## MnFe2Pt (I4/mmm)
r2SCAN results
remark: not the ground state
D(E) averaged from about 0.2 eV below to about 0.2 eV above E_F: 0.641 states/eV per atom
average electron speed at the Fermi level: 4.084 10⁵ m/s
near-E_F spin polarization: -45.16 %
highest spin magnetic moment among all atomic sites: 3.555 μ_B

## SrPt4P6 (C2/c)
PBEsol results
E_f: -0.87 eV/atom

## LaIrAl3 (I4mm), (100) surface plane, 4.3 Å thick film
MGGAC results
vacuum work function: 3.00 eV

## Hf2NiZnN (P4/nmm), (100) surface plane, 8.5 Å thick film
HSE06 results
vacuum work function: 3.76 eV